Calculated properties

Formula	System	Theory	Bader charge of Cu (ground state) [e]	Bader charge of Cu (with the core hole, counting its charge) [e]
adsorbate-free Cu(100)	surface Cu atom (bonded to H and 8 Cu; level with the adsorbate-free surface's top heavy atom; one of 4 alike) beside adsorbed atomic H, coverage 0.99 per nm²	r2SCAN on r2SCAN+rVV10 geometries	0.06	0.52